Computed values

TlCrSe2 [R3m]
functional: r2SCAN+rVV10
remark: the magnetic order is undecided
net spin moment: 0.75 μB per atom

Ta2NiBe3 [P63/mmc]
functional: DFT-r2SCAN
E_form: -0.28 eV atom⁻¹

Na2Nb3O6 [P-62m]
functional: DFT-r2SCAN
calculated density: 5.17 g/cm^3
cohesive energy of the solid: 6.01 eV atom⁻¹
density of states at the Fermi level: 0.26 per eV per atom

NaSi2N3 [Cmc21]
functional: r2SCAN+rVV10
calculated band gap E_g: 4.93 eV

MgBe(SO4)2 [C2]
functional: DFT-r2SCAN
average volume per atom: 13.5 A^3/atom

ThU2Sb2As3 [P4/nmm]
functional: DFT-r2SCAN
calculated band gap E_g: 0.00 eV

MgMn2Te3 [P4/nmm]
functional: r2SCAN+rVV10
E_form: -0.68 eV atom⁻¹

LiTaNi2Sb2 [R3m]
functional: DFT-PBEsol
average volume per atom: 17.0 A^3/atom

FeRuSb4 [P2/m]
functional: DFT-r2SCAN
calculated density: 8.44 g/cm^3
energy above the lowest-energy combination of other phases: 44 meV/atom
cohesive energy of the solid: 3.62 eV atom⁻¹
density of states at the Fermi level: 0.24 per eV per atom

Cs2Mg4SiSb2 [I4/mmm]
functional: DFT-r2SCAN
modulus of rigidity (G): 18 GPa
Young's modulus of elasticity: 43 GPa

GdPd2Ga [Pnma]
functional: DFT-r2SCAN
E_form: -0.89 eV atom⁻¹

CsKGeF6 [P63mc]
functional: DFT-r2SCAN
E_form: -3.00 eV atom⁻¹